Simulation summary

Within r2SCAN, the (001) surface of Nb2NiSi2 in C2/m (no spin) is found to have a vacuum work function of 4.8 eV. The (11-2) face of Ag-Al compound Ag7Al3 in C2/m was studied in r2SCAN, where its vacuum work function equals 4.7 eV. The (100) surface of Mg2Pd5Al in Pbam was studied in r2SCAN, where its vacuum work function equals 4.1 eV. The (111) face of Rh-Cu-Ga compound RhCu2Ga7 in P4/mnc was studied in r2SCAN, where its vacuum work function equals 4.3 eV. The (10-11) face of Fe-Pt compound Fe3Pt in P63/mmc was studied in r2SCAN, where its vacuum work function equals 4.3 eV. The (100) face of Pd-Al compound Pd5Al3 in Pbam was studied in r2SCAN, where its vacuum work function equals 4.5 eV. The (211) surface of GaAl3 in Pm-3m was studied in r2SCAN+rVV10, where its vacuum work function equals 4.3 eV. The (401) face of yttrium platinum carbide (Y6Pt2C) in C2/m was studied in r2SCAN, where its vacuum work function equals 3.2 eV. The (010) face of lithium calcium nickel germanide (LiCaNi2Ge2) in Pmn21 (treated as non-magnetic) was studied in r2SCAN, where its vacuum work function equals 4.2 eV. The (105) face of scandium hafnium nitride (Sc4HfN5) in Immm was studied in r2SCAN, where its vacuum work function equals 2.3 eV. The (0001) face of gadolinium hafnium boride (GdHfB4) in P6/mmm was studied in r2SCAN, where its vacuum work function equals 3.2 eV. The (102) face of uranium cobalt germanide (UCo2Ge2) in I4/mmm was studied in r2SCAN, where its vacuum work function equals 4.0 eV. The (010) surface of Zr4BN in Cmmm was studied in r2SCAN, where its vacuum work function equals 3.0 eV. Within r2SCAN, the (301) face of Na-Au-Ga compound NaAu2Ga in Pnma is found to have a vacuum work function of 3.8 eV. The (010) surface of CaB2C6 in Fmm2 was studied in r2SCAN, where its vacuum work function equals 2.5 eV. Within r2SCAN, the (110) face of niobium gallium antimonide (Nb5GaSb2) in I4/mcm is found to have a vacuum work function of 4.3 eV. The (0001) face of tin vanadium oxide (SnV2O6) in P-31m was studied in r2SCAN, where its vacuum work function equals 5.0 eV. Within r2SCAN+rVV10, the In3SbTe2 (010) surface in Immm is found to have a vacuum work function of 4.3 eV. The (101) face of zirconium molybdenum silicide (ZrMoSi) in Pnma was studied in r2SCAN, where its vacuum work function equals 3.7 eV. The (100) face of lanthanum palladium oxide (LaPd2O4) in I41/a was studied in r2SCAN, where its vacuum work function equals 5.7 eV. The (10-1) face of tin selenide (SnSe3) in P21/m was studied in r2SCAN+rVV10, where its vacuum work function equals 4.2 eV. Within r2SCAN+rVV10, the (0001) surface of Sn5Te6 in R-3m is found to have a vacuum work function of 5.1 eV. The (210) surface of Ti2NbSn in Fm-3m was studied in r2SCAN, where its vacuum work function equals 3.8 eV. The (101) surface of Sc3Te2Se2 in C2/m was studied in r2SCAN, where its vacuum work function equals 3.9 eV.